With rev-vdW-DF2, we obtain for tricarbonyl(1,3-cyclohexadiene)ruthenium adsorbed on bare Cu(111) (undissociated, 1.14 molecules/nm²) (remark: the same calculation in r2SCAN+rVV10 missed its lab check; at best metastable, as a reacted form is lower in r2SCAN+rVV10) an E_slab+ads − E_slab − E_ads,free of -0.69 eV. With LAK on r2SCAN geometries, we obtain for a Ga atom (bonded to 5 O; 2.57 Å from the defect) at interstitial H (charge -1; as a hydroxyl; nearest metals Ga at 2.5 Å, Ga at 2.6 Å, Ga at 2.6 Å, Ga at 2.6 Å and In at 2.6 Å) in amorphous In-Ga-Zn oxide (In:Ga:Zn = 1:2:1) (remark: such values missed their lab check; a learned potential made the glass; metals trap two of the electrons, and in HSE06 such forms are almost never as stable as charge +1) a ⁷¹Ga NMR quadrupolar coupling parameter C_Q of -22.9 MHz. With r²SCAN, we obtain for Zn_Al in YAG (YAG) (Ia-3d) (Wyckoff 24d, CN = 4 (O), d_avg = 1.77 Å) (remark: this charge state isn't settled) a zinc Bader net charge at a total defect charge of +2 of 1.27 e and a zinc Bader net charge at a total defect charge of -1 of 1.28 e. Calculations on a Ga atom (bonded to 4 O and 1 H; to 5 O without the defect; 1.70 Å from the defect) at an O vacancy holding one H (charge -1; as H on metal; the missing O was bonded to 2 In and 2 Ga; nearest metals Ga at 2.0 Å, In at 2.1 Å, In at 2.2 Å, Ga at 2.2 Å and In at 3.5 Å) in amorphous In-Ga-Zn oxide (In:Ga:Zn = 3:2:1) with r²SCAN (remark: not checked against measurements; a learned potential made the glass; metals trap two of the electrons, and in HSE06 such forms are almost never as stable as charge +1; without the cell's charged background, about 0.2 eV higher per unit of positive charge; with the core hole its sign may differ) yield an initial-state ΔBE(Ga 1s) vs. the Ga mean in the defect-free film of 0.12 eV and an initial-state ΔBE(Ga 1s) vs. the same atom without the defect of 0.21 eV. With rev-vdW-DF2, we obtain for the reaction Al(CH3)2ClI* + TiI3* → Ti(CH3)I3* + Al(CH3)ClI* on Al-terminated γ-TiAl(110) (remark: the saddle is only one stage's, and another may be higher; the barrier may be too low, as DFT didn't follow the whole path; DFT didn't follow the whole path) an aluminum-carbon distance in the activated complex (bond being broken) of 3.24 Å, a C-Ti separation at the saddle point for the nascent bond of 2.46 Å, a ν_imag of the transition state (magnitude, slab frozen) of 23 cm^-1, a net charge on the adsorbate at the saddle point (Bader partitioning) of -1.56 e and a ZPE difference between transition state and initial state of -0.01 eV. Calculations on the reaction Si-H + CH3OH → Si-OCH3 + H2 of one molecule with one Si-H bond in hydrogenated amorphous silicon carbonitride (a-SiCN:H, 39 at.% H, Si36N22C28H54 cell) (at one 1.49 Å bond picked for a low product, with the attacked Si bonded to 1 H, 1 N and 2 C, and the leaving H to 1 Si) with r2SCAN on r2SCAN+rVV10 geometries (remark: barely checked against measurements; the glass is a bond-switching model; probably about 0.2 eV too low, to judge by coupled cluster on molecules) yield a TS energy (relative to the isolated molecule and bare glass) of 1.49 eV and a reaction barrier measured from the molecule's most stable state beside the bond of 1.79 eV. Calculations on the reaction O-H* + Ru(EtCp)2 → O-Ru(EtCp)* + EtCpH (Ru(EtCp)2 = bis(ethylcyclopentadienyl)ruthenium) at a full inhibitor layer of (dimethylamino)trimethylsilane (bound by SiMe3(NMe2) + H* → SiC3H9* + C2H7N; 2.5 per nm²), less one molecule per cell, on model Ru native oxide: disordered RuO2 overlayer on Ru(0001), 3.8 OH per nm² (1.57 nm² surface unit cell) with rev-vdW-DF2//r2SCAN+rVV10 (remark: not checked against measurements; an unconfirmed saddle; its electronic state is in doubt; one patch of a glass that a learned potential made) yield an apparent activation energy relative to the separated reactants of 1.78 eV, an activation barrier relative to the adsorbed state of 2.54 eV and a change in transition-state energy due to the inhibitor (inhibited − uninhibited, most favorable site on each) of 1.32 eV. With r2SCAN+rVV10, we obtain for AlEt3 adsorbed on Si0.5Ge0.5(100)-(2×1), with one H on each dimer atom (undissociated, 0.82 molecules/nm²) (remark: one random arrangement of the alloy; at best metastable, as a reacted form is lower in r2SCAN+rVV10) an adsorption-induced deformation energy of the surface of 0.04 eV, a molecular deformation energy on adsorption of 0.09 eV, an interaction energy of the deformed adsorbate and surface of -0.85 eV and an adsorption energy contribution from nonlocal vdW correlation of -0.45 eV.